Simulation summary

r2SCAN gives Cl at the Σ27 (115)[11̄0] symmetric tilt grain boundary of fcc Cu (substituting for Cu, 3.01 solute atoms per nm²) (remark: may depend on the cell's size; the solute changed the boundary's structure) a minimum Cl-Cu distance of 2.40 Å, a shortest Cl-Cl contact of 2.53 Å, a chlorine solute charge by Bader partitioning of -0.48 e and an extra boundary-normal displacement of the grains compared with the clean boundary (positive = expansion) of 0.46 Å.